reaction Rh(EtCp)(cod)* → Rh(cyclo[CH2CH2CHCHCH2CHCHCH])(EtCp)* + H* on Rh(111) precovered with 7.6 O per nm², 1.57 nm² cell, cod: 1,5-cyclooctadiene
functional: harmonic transition-state theory on rev-vdW-DF2
remark: this method missed its lab check on clean surfaces' barriers; the layer has a lower arrangement that the search missed; the layer rearranges into a higher form than its reference, and a lower one may exist; the search may have missed a lower arrangement of the layer; any barrier to entering the layer is left out; may be too fast, as any rise to the separated fragments isn't counted
base-10 logarithm of the reaction probability per incident gas molecule at 300 °C, if not blocked by the layer: -0.5

reaction MoCp2Cl2* → MoCpCl2* + (Cp)* on Mo(110) precovered with 11.4 H per nm², 1.75 nm² of surface per periodic cell
functional: harmonic transition-state theory on rev-vdW-DF2
remark: this method missed its lab check on clean surfaces' barriers; any barrier to entering the layer is left out; DFT didn't follow the whole path; may be too fast, as any rise to the separated fragments isn't counted
base-10 logarithm of the reaction probability per incident gas molecule at 300 °C, if not blocked by the layer: 0.0

reaction Ru(CH2CHCH2)2(cod)* → Ru(CH2CHCH2)(CH2CCH2)(cod)* + H* on Ru(0001) precovered with 1.9 CH2CHCH2 per nm², 1.59 nm² cell, cod: 1,5-cyclooctadiene
functional: harmonic transition-state theory on optB88-vdW//rev-vdW-DF2
remark: the same calculation in rev-vdW-DF2 missed its lab check on clean surfaces' barriers; any barrier to entering the layer is left out; may be too fast, as any rise to the separated fragments isn't counted
base-10 logarithm of the reaction probability per incident gas molecule at 300 °C, if not blocked by the layer: 0.0

splitting of surface-bound HCHO into surface-bound HCO and H on the iridium (111) surface already carrying 1.9 cyclopentadienyl ligands per square nanometer, 1.61 nm² of surface per periodic cell
functional: harmonic transition-state theory on optB88-vdW//rev-vdW-DF2
remark: the same calculation in rev-vdW-DF2 missed its lab check on clean surfaces' barriers; the layer has a lower arrangement that the search missed; any barrier to entering the layer is left out; the saddle is mainly another motion than the bond's breaking
base-10 logarithm of the reaction probability per incident gas molecule at 300 °C, if not blocked by the layer: 0.0